formula & symmetry & system & functional & remark & result \\
\hline
cubic CoNi$_3$Si$_8$ & No. 221 & Ga in dilute solid solution & DFT-r2SCAN & it replaces Si; with a chemical potential of -0.21 eV for the replaced atom & heat of solution from its element -0.28 eV \\
cubic ScRu$_3$C(110) slab & No. 221 & terminated by half a plane of Ru, with ScRuC beneath & DFT-r2SCAN & - & surface energy 2.7 J/m² \\
trigonal BaMg$_2$P$_2$(10$\bar{1}$0) slab & No. 164 & terminated by half a plane of Ba, with MgP beneath, from the bulk band edges & r2SCAN+rVV10 & - & electron affinity 1.6 eV \\
tetragonal YbPd$_2$Si$_2$(101) slab & No. 139 & Pd-terminated, with Si beneath & DFT-r2SCAN & - & work function 4.9 eV \\